First-principles data

compound, space group, theory, surface energy [J/m2]
(110) cubic HgCd3S4 surface, "P-43m, cubic", r2SCAN+rVV10, 0.5